{"compound": "bare amorphous InGaZnO4", "system": "surface Zn atom (bonded to 2 O, and to C of the adsorbate; 2.9 Å below the adsorbate-free surface's top heavy atom) beside intact adsorbed hexafluorobutadiene, coverage 0.86 per nm²", "method": "r²SCAN+rVV10", "remark": "one small patch, and a learned potential made the glass; a bond of the surface opens", "shortest bond length Zn-O [Å]": 1.88, "longest bond length Zn-O [Å]": 1.94, "bond length Zn-C (to the adsorbate) [Å]": 1.99}
{"compound": "hydroxylated (0001) surface of wurtzite ZnO with 5.6 bridging OH groups per nm²", "system": "surface Zn atom (bonded to 4 O, and to O of the adsorbate; 1.1 Å below the adsorbate-free surface's top heavy atom) beside the adsorbed product of the step OH* + CF3COOH → O2CCF3* + H2O, 0.92 nm⁻² coverage", "method": "r²SCAN+rVV10", "remark": "the slab has an unscreened polarization field; the product may have lower forms", "shortest bond length Zn-O [Å]": 1.97, "longest bond length Zn-O [Å]": 2.25, "bond length Zn-O (to the adsorbate) [Å]": 2.14}